First-principles data

formula	symmetry	system	method	computed VBM–CBM gap [eV]
orthorhombic InGaAsSb	Pmm2, No. 25	-2.25% strain along [010], no Poisson relaxation	DFT-PBE	0.00